| Formula | Case | Theory | Remark | Change in adsorption energy from the clean surface (positive if weaker) [eV] |
|---|---|---|---|---|
| atomic H on MeCp-precovered (1.7 nm⁻²) Rh(211) | periodic surface cell of 1.78 square nanometres | optB88-vdW//rev-vdW-DF2 | the same calculation in rev-vdW-DF2 missed its lab check on clean surfaces; the layer has a lower arrangement that the search missed; the clean surface's cell may differ in width | -0.05 |
| MoCl$_{5}$ adsorbate on a tetragonal MoSi$_{2}$(112) slab with Si termination and a pre-existing Cl adlayer of 4.8 atoms nm⁻² | periodic surface cell of 1.24 square nanometres | RPBE//rev-vdW-DF2 | the same calculation in rev-vdW-DF2 missed its lab check on clean surfaces; the surface itself rearranges; the layer rearranges into a higher form than its reference, and a lower one may exist; it may split as it lands; an adsorbed state may be short-lived | 3.53 |
| AlH(CH3)2 adsorbed on Al-terminated θ-CuAl2(001) precovered with 1.1 iPr-amd per nm² | 1.83 nm² cell, iPr-amd: N,N'-diisopropylacetamidinate | rev-vdW-DF2 | this method missed its lab check on clean surfaces; the clean surface's cell may differ in width | -0.02 |
| TiI4 adsorbed on Al-terminated γ-TiAl(110) precovered with 3.7 CH3CH(CH2)CH3 per nm² | periodic surface cell of 1.37 square nanometres | r2SCAN+rVV10//rev-vdW-DF2 | the same calculation in rev-vdW-DF2 missed its lab check on clean surfaces; the surface itself rearranges; the energy of spin polarization is rev-vdW-DF2's; an adsorbed state may be short-lived; may include a further rebuilding of the surface; the slab's lower magnetic state isn't used; it binds differently on the clean surface | 0.13 |
| Mo((CH3)3CN)2Cl2 adsorbed on Mo(110) precovered with 11.4 O per nm² | periodic surface cell of 1.75 square nanometres | rev-vdW-DF2 | this method missed its lab check on clean surfaces; the layer rearranges into a higher form than its reference, and a lower one may exist; it may split as it lands; an adsorbed state may be short-lived; the layer has a lower arrangement that the search missed | 3.52 |
| Pt(CH2CHCH2)2 adsorbed on Si-terminated PtSi(011) (axes b < a < c) precovered with 3.8 N(CH3)2 per nm² | periodic surface cell of 1.58 square nanometres | optB88-vdW//rev-vdW-DF2 | the same calculation in rev-vdW-DF2 missed its lab check on clean surfaces; it binds differently on the clean surface | 1.92 |
| atomic O on acac-precovered Ir(211) (1.6 acac/nm²) | 1.82 nm² cell, acac: acetylacetonate | rev-vdW-DF2 | this method missed its lab check on clean surfaces; the layer has a lower arrangement that the search missed; the search may have missed a lower arrangement of the layer; the clean surface's cell may differ in width | 0.06 |
| SiH2Cl2 adsorbed on Si-terminated IrSi(011) (axes b < a < c) precovered with 10.2 F per nm² | 1.57 nm² cell | RPBE//rev-vdW-DF2 | the same calculation in rev-vdW-DF2 missed its lab check on clean surfaces; the surface itself rearranges; the layer rearranges into a lower form than its reference; an adsorbed state may be short-lived; it may split as it lands; the layer has a lower arrangement that the search missed; the search may have missed a lower arrangement of the layer; may include a further rebuilding of the surface; it binds differently on the clean surface | 0.69 |
| NH$_{3}$ on the (10-15) face of ruthenium precovered by 1,3-cyclohexadiene at 1.2 per nm² | 1.69 nm² cell, chd: 1,3-cyclohexadiene | RPBE//rev-vdW-DF2 | the same calculation in rev-vdW-DF2 missed its lab check on clean surfaces; the clean surface's cell may differ in width | 0.23 |
| SiH2CH3 adsorbed on Co/Si-terminated CoSi(100) precovered with 1.3 iPr-amd per nm² | 1.56 nm² cell, iPr-amd: N,N'-diisopropylacetamidinate | optB88-vdW//rev-vdW-DF2 | the same calculation in rev-vdW-DF2 missed its lab check on clean surfaces; the clean surface's cell may differ in width | -0.11 |
| AlH(CH3)2 adsorbed on Al-terminated RuAl(100) precovered with 3.1 (Cp) per nm² | 1.61 nm² cell | rev-vdW-DF2 | this method missed its lab check on clean surfaces; an adsorbed state may be short-lived; the clean surface's cell may differ in width; it binds differently on the clean surface | 0.99 |
| CH$_{3}$NC(CH$_{2}$)NCH$_{3}$ on the Si-terminated (111) surface of CoSi$_{2}$ precovered with 5.4 Cl/nm² | periodic surface cell of 1.12 square nanometres | r2SCAN+rVV10//rev-vdW-DF2 | the same calculation in rev-vdW-DF2 missed its lab check on clean surfaces; the surface itself rearranges; the layer rearranges into a lower form than its reference | -0.72 |
| CoCl adsorbed on Al/Co-terminated CoAl(110) precovered with 17.6 Co per nm² | 0.91 nm² cell | rev-vdW-DF2 | this method missed its lab check on clean surfaces; an adsorbed state may be short-lived; the program warned about an electronic state | -0.32 |
| SiH$_{3}$SiH$_{2}$ adsorbed on Ni-terminated δ-Ni$_{2}$Si(100) (axes b < a < c) precovered with 2.9 PF$_{3}$ per nm² | periodic surface cell of 1.05 square nanometres | RPBE//rev-vdW-DF2 | the same calculation in rev-vdW-DF2 missed its lab check on clean surfaces; the layer rearranges into a higher form than its reference, and a lower one may exist; a bond is so stretched that an adsorbate may be little more than its pieces | 0.57 |
| MoOCl$_{4}$ on the Si-terminated (110) surface of Mo$_{3}$Si precovered with 5.2 I/nm² | periodic surface cell of 1.35 square nanometres | rev-vdW-DF2 | this method missed its lab check on clean surfaces; it binds differently on the clean surface | 1.22 |
| NbI$_{5}$ on the Si-terminated (10-12) surface of NbSi$_{2}$ precovered with 5.2 I/nm² | periodic surface cell of 1.53 square nanometres | rev-vdW-DF2 | this method missed its lab check on clean surfaces; it may split as it lands; an adsorbed state may be short-lived; it binds differently on the clean surface | 2.46 |
| ScCp2Cl adsorbed on Al/Sc-terminated Al3Sc(111) precovered with 6.9 CH3 per nm² | periodic surface cell of 2.03 square nanometres | RPBE//rev-vdW-DF2 | the same calculation in rev-vdW-DF2 missed its lab check on clean surfaces; it binds differently on the clean surface | 0.69 |
| SiH2Cl2 adsorbed on Si-terminated MnP-type RhSi(011) (axes b < a < c) precovered with 4.4 PF3 per nm² | periodic surface cell of 1.58 square nanometres | rev-vdW-DF2 | this method missed its lab check on clean surfaces; an adsorbed state may be short-lived | 0.16 |
| SiH$_{3}$SiH$_{2}$ on the Si-terminated (111) facet of TiSi$_{2}$ (C54 structure) after preadsorption of 1.7 C$_{6}$H$_{6}$ per nm² | periodic surface cell of 1.82 square nanometres | rev-vdW-DF2 | this method missed its lab check on clean surfaces; the clean surface's cell may differ in width | -0.07 |